Simulation summary

Within RPBE at r2SCAN's lattice, the H–H complex (H_i–H_i) in cubic BAs (F-43m) (charge state 0, C_3v symmetry) (remark: the cell may be too small) is found to have a H–As bond length at the defect (64-site supercell, single k-point) of 1.522 angstrom and a d_min(H–B) at the defect (64-atom host supercell, 1 k-point) of 1.194 angstrom.
AlCl3 at the β-Si3N4(0001) surface with F and NH densities of 6.0 and 6.0 per nm² (coverage 0.67 × 10¹⁴ cm⁻², molecular state) was studied in r2SCAN+rVV10, where its Bader net charge on the adsorbed molecule or its fragments equals 0.05 e and its vacuum energy level shift on adsorption equals 0.66 eV.
SiMe4 adsorbed on fluorinated monoclinic ZrO2(-111), with 18.0 F per nm² (coverage 0.75 × 10¹⁴ cm⁻², molecular state) was studied in r2SCAN+rVV10 (remark: not checked against measurements; the surface is metastable, as it has a lower form), where its adsorption energy (negative if bound) equals -0.43 eV.
Within HSE06 on r2SCAN geometries, an O atom (bonded to 2 In and 2 Zn; 3.12 Å from the defect) at an O vacancy (charge +2; the missing O was bonded to 2 In and 2 Zn; nearest metals Zn at 2.0 Å, In at 2.4 Å, In at 2.4 Å, Zn at 3.0 Å and Ga at 3.4 Å) in amorphous mixed oxide of indium, gallium and zinc in the atomic proportions 1:1:2 (remark: such values missed their lab check; a learned potential made the glass; includes a lasting rearrangement of the glass) is found to have a ¹⁷O quadrupolar coupling constant C_Q of -3.05 MHz.
Within HSE06, a Si dangling bond back-bonded to three O atoms near the SiO2/Si(110) interface (at a depth of 4.3 Å in amorphous SiO2 from interface 2) (remark: one site in one model) is found to have a total spin magnetic moment (q = 0) of 1 μB, a shortest bond length of the Si atom, to O, charge state 0 of 1.603 angstrom, a net atomic charge on the Si atom from IAO population analysis, charge state 0 of 1.41 e and a maximum on-site spin moment from Hirshfeld partitioning, on Si, charge state 0 of 0.69 μB.
Ir incorporated on the Ti sublattice (Ir_Ti) in anatase TiO2 (I41/amd) was studied in HSE06 (remark: spin-orbit coupling matters here, and is left out; less sure for a partly filled d or f shell; the host's gap is unsure), where its (0/+) thermodynamic transition level above the valence band edge equals 2.14 eV, its (0/+) thermodynamic transition level below the conduction band edge equals 1.54 eV, its (−/0) thermodynamic transition level above the valence band edge equals 2.78 eV and its (−/0) thermodynamic transition level below the conduction band edge equals 0.90 eV.
Ni GB diffusion in fcc Al (along the Σ3(111)[1-10] STGB) was studied in PBEsol (remark: the same calculation in r2SCAN missed its lab check), where its activation energy for diffusion along [1-10] (including any defect formation energy) equals 1.39 eV, its activation energy for diffusion along [11-2] (including any defect formation energy) equals 1.39 eV, its change in diffusion activation energy from bulk to boundary (direction of lowest activation energy) equals -0.24 eV and its ΔQ + E_seg for the direction of lowest activation energy, with ΔQ = Qgb − Q_bulk equals -0.24 eV.
the reaction Ru(C2H5)Cp(CO)2* + O* → Ru(cyclo[CCHCHCHCH])(C2H5)(CO)2* + OH* on Ru(10-11) was studied in harmonic transition-state theory on RPBE//rev-vdW-DF2 (remark: a ligand is bound by another atom than usual; a pose with a barely broken bond is lower), where its log10 of the backward rate constant in site⁻¹ s⁻¹ at 300 °C and unit coverages equals -1.0.